crystal & system & theory & remark & result \\
\hline
Si(111), with one H on each top Si atom, then modified (added HCl: 1.7 per nm²) & recoil ejection of SiH2 from the surface, kick along the outward normal to the group SiH2 as a whole, which has 2 Si-Si bonds to the surface and whose Si lies 0.93 Å below the highest atom, 1.15 nm² cell at 0 K, one trajectory after a recoil of 6.658 eV & r²SCAN molecular dynamics & - & magnetic moment summed over the atomic spheres of the SiH$_{2}$ at 8.31 fs 0.00 Bohr magnetons; magnetic moment summed over the atomic spheres of the SiH$_{2}$ at 17.41 fs 0.00 Bohr magnetons; magnetic moment summed over the atomic spheres of the SiH$_{2}$ at 27.21 fs 0.00 Bohr magnetons; magnetic moment summed over the atomic spheres of the SiH$_{2}$ at 41.74 fs 0.00 Bohr magnetons; magnetic moment summed over the atomic spheres of the SiH$_{2}$ at 64.78 fs 0.00 Bohr magnetons \\
amorphous phase of In-Ga-Zn-O with 2:1:3 cation stoichiometry & H atom (neighbours Zn at 1.58 Å (which has 3 O), Zn at 1.86 Å (4 O); nearest O at 2.38 and 2.58 Å) at interstitial H (charge -1; as H on metal; nearest metals Zn at 1.6 Å, Zn at 1.9 Å, Zn at 2.8 Å, Zn at 3.0 Å and In at 3.1 Å) & LAK on r²SCAN geometries & such values missed their lab check, which had only other elements; a learned potential made the glass; the structure isn't a minimum in HSE06; usually not the lowest form at this charge & C_Q (e²qQ/h) of ²H 0.086 MHz; quadrupolar asymmetry parameter η$_{Q}$ 0.09 \\
one Zr atom on suspended single-layer 1H-WS$_{2}$ with a vacancy cluster of one W plus three nearest-neighbour S atoms, cut from the top face & adsorbed from above, 77-atom sheet supercell & HSE06+rVV10 on r²SCAN+rVV10 geometries & - & highest occupied level relative to vacuum on the atom side -6.05 eV; lowest unoccupied molecular orbital (LUMO) energy with respect to the vacuum on the atom's side of the sheet -5.50 eV \\
the reaction CH3C(CH2)CHC(CH3)CH2O* → dmpd* + O* on Ru(10-11) & dmpd: 2,4-dimethylpentadienyl & harmonic transition-state theory on RPBE//rev-vdW-DF2 & - & log₁₀ of the forward rate constant k$_{f}$ (s⁻¹) at 200 °C 7.0; log₁₀ of the forward rate constant k$_{f}$ (s⁻¹) at 300 °C 8.1; log₁₀ of the forward rate constant k$_{f}$ (s⁻¹) at 400 °C 8.9; log10 of the reverse rate constant in s⁻¹ at 300 °C, per site at unit coverages -3.0 \\
gaseous TiCl(NMe2)2 & name: chlorobis(dimethylamido)titanium & B2GP-PLYP-D3(BJ)//ωB97X-D3(BJ) & not checked against measurements & vertical ionization potential 6.31 eV; IP_ad 6.21 eV \\
β-Si$_{3}$N$_{4}$(0001) with surface group densities of 6.0 nm⁻² (OH) and 6.0 nm⁻² (NH) & reaction O-H* + HfCp(NMe2)3 → O-Hf(C5H5)(NMe2)2* + HNMe2 (HfCp(NMe2)3 = (cyclopentadienyl)tris(dimethylamido)hafnium), 1.50 nm² supercell, gas pressure 10 Pa & transition-state theory on rev-vdW-DF2//r²SCAN+rVV10 & this method missed its lab check on sticking probabilities; an upper limit; no saddle was found; the slab has a lower form & log10(net TOF / s⁻¹) at 150 °C, without competing reactions 4.1; log10(net TOF / s⁻¹) at 250 °C, without competing reactions 4.1; log10(net TOF / s⁻¹) at 350 °C, without competing reactions 3.9; log10(net TOF / s⁻¹) at 450 °C, without competing reactions 3.2 \\
aqueous-phase scission of the Si-O linkage by NH$_{3}$ in the Si(CH$_{3}$)$_{3}$-OSiH$_{3}$ cluster representing a low-κ SiCOH dielectric & with 3 extra explicit water molecules and 1 M etchant, via an associative route & PBE0-D3(BJ)/SMD//B3LYP-D4 & this method missed its lab check & effective activation Gibbs energy at 25 °C (maximum rise above the lowest preceding minimum, reactants included) 109.8 kJ/mol; lg(k/s⁻¹) per bond from Eyring theory at 25 °C and c(etchant) = 1 mol/L -6.4 \\
low-density amorphous structure of InGaZnO$_{4}$ at 5.24 grams per cubic centimetre & O atom (neighbours Ga at 1.95 Å (which has 5 O), In at 2.17 Å (6 O), In at 2.19 Å (5 O), In at 2.20 Å (4 O); 3.11 Å from the defect) at an O vacancy holding one H (charge 0; as H on metal; the missing O was bonded to 1 In, 1 Ga and 1 Zn; nearest metals Zn at 2.1 Å, Ga at 2.2 Å, In at 2.3 Å, Zn at 2.8 Å and In at 3.0 Å) & HSE06 on r²SCAN geometries & not checked against measurements; a learned potential made the glass; this form is never the stable one in HSE06 & isotropic ¹⁷O hyperfine constant a$_{iso}$ -76.4 MHz; ¹⁷O hyperfine coupling A$_{xx}$ (smallest-magnitude principal value) -66.0 MHz; principal ¹⁷O HFCC (middle in magnitude) -66.4 MHz; oxygen-17 principal hyperfine parameter A of largest magnitude -96.7 MHz \\
the transition state for diffusion of H into the ferromagnetic Co(0001) surface & 2.1 H atoms/nm², between its most stable site up to 2.15 Å deep and that 2.15 to 4.3 Å deep & rev-vdW-DF2 & - & vibrational wavenumber of H in the frozen host (lower of two modes normal to the path) 1763 cm^-1; ν$_{⊥}$(H) (higher of two modes perpendicular to the path, fixed host) 1770 cm^-1 \\
the fcc Rh(111) / C49 ZrSi2(001) junction & listed from the bottom up, matched at 17:4 surface cells, strained by up to 2.2%, each crystal's close-packed rows turned from the last one's by 11° & LAK + Landauer transport & the same calculation in r2SCAN missed its lab check on sharp joins of pure metals; an idealized interface; may not be converged & AR 3.49 fΩ m²; electron reflection coefficient R (mean), bottom Rh side incidence 91.1 %; mean reflection probability, electrons incident from upper ZrSi$_{2}$ 46.1 %; Landauer–Büttiker conductance per unit area 0.1966 ×10¹⁵ S/m² \\
bare (100) face of TiN & reaction [C5H7O2]* + MoF6 → F* + [C5H7O2]MoF5* at a full inhibitor layer of acetylacetone (enol) (bound by Hacac → C5H7O2* + ½ H2; 3.4 per nm²), slab cell with a surface area of 1.78 nm² & optB88-vdW//r²SCAN+rVV10 & not checked against measurements; from a constrained structure, not a true saddle; its electronic state is in doubt; the adsorbed precursor is ionized, so this holds only at about one per cell & activation energy from the adsorbed state 3.12 eV \\
the gas-phase dissociation ZrCl2(OiPr) → ZrCl(OiPr) + Cl & - & r²SCAN-D4//ωB97X-D3(BJ) & not checked against measurements; a ground state's spin is unsure & energy required to break the bond at T = 0 K 5.40 eV \\